DFT results

V6Cu7Al (C2/m) / r2SCAN meta-GGA / volume per atom: 12.7 A^3/atom